Computed values

According to GGA-PBEsol, BiSbSe$_{3}$ [Immm] has a formation energy of -0.11 eV per atom.

At the PET-OMat-S (machine-learned potential) level, MoHg$_{6}$ [Fm-3m] shows a formation energy of 0.26 eV per atom.

At the rev-vdW-DF2 level, Al$_{2}$NP [P-6m2] shows a formation energy of 0.06 eV per atom.

At the GGA-PBE level, ordered Zr$_{0.5}$Hf$_{0.5}$O$_{2}$ [Pmc2$_{1}$] shows a formation energy of -3.49 eV per atom.

According to GGA-PBEsol, ZrSn$_{2}$PtSe$_{8}$ [C2/m] has a formation energy of -0.55 eV per atom.

According to SevenNet-l3i5 (machine-learned potential), Ni$_{3}$Sb [P6$_{3}$/mmc] has a formation energy of -0.17 eV per atom. In experiments on Ni3Sb (δ, Pmmn), the formation enthalpy is -75.3 kJ/mol.

According to GGA-PBE, Ni2Cr3CGe3 [P63/mcm] has a formation energy of -0.11 eV per atom.

According to LAK, WSn$_{2}$ [P6$_{2}$22] (remark: doubtful: it includes the strain energy of another functional's geometry) has a formation energy of 0.74 eV per atom.

At the DFT-LDA level, Ni$_{7}$Al$_{2}$Sn$_{2}$ [P-6m2] (remark: doubtful: it includes the strain energy of another functional's geometry) shows a formation energy of -0.28 eV per atom.

At the GGA-PBEsol level, AgLaTiO$_{4}$ [I4mm] shows a formation energy of -2.63 eV per atom.

According to DFT-LDA, InScO$_{3}$ [R32] has a formation energy of -2.88 eV per atom.

At the PET-MAD-S 1.6 (machine-learned potential) level, ordered Na$_{0.4}$Li$_{0.6}$F [I4/mmm] shows a formation energy of -3.05 eV per atom.